DFT results

Co5NiSe8 in No. 119, neutral cobalt vacancy (4-fold site), 28-atom cell / DFT (PBEsol) / near-Fermi-level density of states (DOS, window half-width ≈ 0.4 eV) 0.596 states/eV per atom
Al4Co2CuRu in No. 12, nickel dopant on a cobalt site, 1 in 8 / r²SCAN+rVV10 / near-Fermi-level density of states (DOS, window half-width ≈ 0.4 eV) 0.362 states/eV per atom
OPtTi3 in No. 140 / optB86b-vdW / near-Fermi-level density of states (DOS, window half-width ≈ 0.4 eV) 0.982 states/eV per atom
Pt6Se5Te in No. 155 / mBEEF / near-Fermi-level density of states (DOS, window half-width ≈ 0.4 eV) 0.523 states/eV per atom
Pt3SnSr2 in No. 166, neutral interstitial platinum, 24-atom cell / DFT (LDA) / near-Fermi-level density of states (DOS, window half-width ≈ 0.4 eV) 0.436 states/eV per atom
Br2I2OW in No. 12 / HISS / near-Fermi-level density of states (DOS, window half-width ≈ 0.4 eV) 0.054 states/eV per atom
CaAuAl in Pnma / HLE17 / near-Fermi-level density of states (DOS, window half-width ≈ 0.4 eV) 0.454 states/eV per atom
ordered Sn0.25Si0.25Ge0.5 in No. 156, antimony dopant on a silicon site (next to 1 Ge and 3 Si), 1 in 8 / DFT (r2SCAN) / near-Fermi-level density of states (DOS, window half-width ≈ 0.4 eV) 0.221 states/eV per atom